DFT results

r2SCAN run on Ir4NiY2Si3 (No. 115) finished: mean Bader charge (Y) = 1.84 e, mean Bader charge (Ni) = 0.04 e, mean Bader charge (Ir) = -1.79 e, mean Bader charge (Si) = 1.15 e
r2SCAN run on In4IrRhLa2 (No. 38) (remark: metallic, and in good metals electrons carry most of the heat) finished: bulk over shear modulus = 3.07, longitudinal sound speed = 3.66 km/s, transverse sound speed = 1.75 km/s, mean sound speed = 1.96 km/s, Debye temperature = 205 K, minimum lattice thermal conductivity = 0.49 W/(m K)
r2SCAN run on Cs2SeOF4 (No. 63) finished: volume = 21 Å³ per atom
r2SCAN+rVV10 run on TbNdTl2S4 (No. 10) finished: mean electron effective mass = 0.93 electron masses
r2SCAN run on IrK2F6 (No. 164) finished: electron density of states mass = 18 m_e, effective density of conduction states at 300 K = 1.9e+21 per cm³, distance to the next conduction band of its spin = 2.63 eV, hole mass = 17 m_e, hole density of states mass = 17 m_e, effective density of valence states at 300 K = 1.8e+21 per cm³
HSE06 run on UFeH6 (C2/m) finished: calculated band gap = 2.4 eV
r2SCAN run on Ga2Zn15Ca2 (No. 166) finished: states at the Fermi level = 0.22 per eV per atom
r2SCAN run on Dy2SmLi3Se6 (No. 12) finished: hole mass (normal to the ab plane) = 0.35 m_e, hole mass (along b) = 1.9 m_e, hole mass (along a) = 1.9 m_e